Computed values

## 4H-SiC, fluorine-for-carbon substitution paired with a gallium-for-silicon substitution, 4H polytype, charge +1, spin 1/2, on the hexagonal site of Si and the quasi-cubic site of C, about C1 symmetry, nucleus: C with 4 Si at 1.88 to 1.89 Å, 4.59 Å from the atom with the most spin
HSE06 hybrid DFT results
remark: this charge is never the stable one
isotropic ¹³C hyperfine coupling a: 15.9 MHz
axial ¹³C hyperfine coupling b (A∥ = a + 2b): 1.30 MHz
net spin on the atom (in its Voronoi cell): 0.014 electrons
net s spin on the atom (in its PAW sphere): 0.002 electrons
net p spin on the atom (in its PAW sphere): 0.007 electrons

## C (space group Fd-3m), Ir on C's site, charge 0, spin 1/2, about C3v symmetry, nucleus: C with 4 C at 1.54 to 1.56 Å, 3.08 Å from the atom with the most spin, mean of 3 alike
PBEsol on HSE06 geometries results
isotropic ¹³C hyperfine coupling a: 8.76 MHz
axial ¹³C hyperfine coupling b (A∥ = a + 2b): 0.56 MHz
net spin on the atom (in its Voronoi cell): 0.005 electrons